Calculated properties

Compound & Symmetry & System & Functional & Remark & Result \\
\hline
TiFeCo$_{4}$ & F$\bar{4}$3m, cubic & - & r²SCAN-L & doubtful & net spin moment 1.28 μB/atom \\
Y$_{2}$Ir$_{6}$Al & C2/m, monoclinic & - & PBEsol & - & DOS within ~0.2 eV of E$_{F}$ 0.719 states/eV per atom \\
CuBiSb & I4mm, tetragonal & constrained to the CuInSb lattice & TASK & - & DOS within ~0.2 eV of E$_{F}$ 0.483 states/eV per atom \\
CuGeF$_{6}$ & R$\bar{3}$, rhombohedral & - & WC & doubtful: it includes the strain energy of another functional's geometry & E$_{f}$ -2.01 eV atom⁻¹ \\
PdIn & Pm$\bar{3}$m, cubic & (110) in-plane biaxial strain of +3.6% & r2SCAN & - & mass density 10.14 g/cc; nearest-neighbor distance averaged over all atoms 2.800 Å; minimum distance from In to its nearest neighbors 2.800 Å; maximum distance from In to its first-shell neighbors 2.935 Å; out-of-plane strain normal to (110) -3.670 % \\
C$_{18}$H$_{10}$Cl$_{2}$O$_{2}$S$_{2}$ & P$\bar{1}$, triclinic & -3.6% uniaxial deformation along [100] & HSE06+D3(BJ) & doubtful & average electron effective mass 7.03 m0 \\
BaPdO$_{3}$ & P6$_{3}$/mmc, hexagonal & - & MACE-MPA-0 (machine-learned potential) & without LO-TO splitting & highest-frequency Γ mode without LO–TO splitting 545 cm-1 \\
Co3CuAl4 & P2/m & - & MACE-MPA-0 (machine-learned potential) & - & volume 12.2 Å^3/atom \\